Calculated properties

r²SCAN molecular dynamics run on initially bare W(110), then modified (added F: 3.5 per nm²), recoil ejection of WF from the surface, kick along the outward normal to the group WF as a whole with ligands that it shared with its neighbours, which has 10 W-W and 1 F-W bonds to the surface and whose W lies 1.57 Å below the highest atom, 0.85 nm² cell at 0 K (remark: not checked against measurements) finished: outward kinetic energy left to the WF once it has escaped (estimated after a recoil of 11.69 eV) = 0.29 eV, outward kinetic energy left to the WF once it has escaped (estimated after a recoil of 12.33 eV) = 0.87 eV, outward kinetic energy left to the WF once it has escaped (estimated after a recoil of 15.1 eV) = 3.56 eV